Computed values

Q: What does scalar-relativistic r2SCAN give for the Kr + Pd system (two neutral atoms in free space) (sign convention: + for a positive Pd end, state: lowest found)?
A: The net electric dipole at a pair distance of 0.7 Å is 1.01 D, the net electric dipole at a pair distance of 0.8 Å is -0.70 D, the net electric dipole at a pair distance of 0.9 Å is -0.95 D, the net electric dipole at a pair distance of 1 Å is -0.03 D, the net electric dipole at a pair distance of 1.1 Å is 0.81 D and the net electric dipole at a pair distance of 1.2 Å is 1.34 D.

Task: estimate the PBE0-D3(BJ) result for gaseous Sb(iBu)Cl2.
Answer: dipole moment of the molecule, μ 3.45 D, orbital energy of the HOMO -7.37 eV, calculated energy difference between the LUMO and the HOMO 5.85 eV, ZPE 325.3 kJ/mol, molar entropy under standard conditions of pressure, 298 K 436 J/(mol K) and harmonic frequency of the mode with the highest IR intensity 350 cm^-1

Task: estimate the ωB97M-V without VV10//ωB97X-D3(BJ) result for gaseous MnCl(CO)5 (name: pentacarbonylchloromanganese).
Answer: permanent dipole moment (PDM) 3.71 D

Task: estimate the scalar-relativistic r2SCAN result for an isolated pair of neutral Ne and Ru atoms (lowest electronic state found, positive if the Ru end is positive).
Answer: net electric dipole at a pair distance of 0.5 Å -0.51 D, net electric dipole at a pair distance of 0.6 Å 0.12 D, net electric dipole at a pair distance of 0.7 Å -0.67 D, net electric dipole at a pair distance of 0.8 Å -2.06 D, net electric dipole at a pair distance of 0.9 Å -3.09 D and net electric dipole at a pair distance of 1 Å -3.40 D